ordered Ba₀.₅Ca₀.₅Se (space group P4/mmm) by TPSSh (remark: doubtful: it includes the strain energy of another functional's geometry) => energy relative to the composition-weighted average of BaSe and CaSe in their Fm3̄m forms 108.0 meV per atom